Simulation summary

Q: What does DFT (r2SCAN) give for Sr4CuZnW2O12 (space group No. 83)?
A: The Cu spin moment magnitude (with SOC) is 0.71 μ_B.

Q: What does DFT (r2SCAN) give for MnAu4 (space group No. 71)?
A: The Mn spin moment magnitude (with SOC) is 4.21 μ_B and the total spin moment (SOC included) is 4.30 μB per formula unit.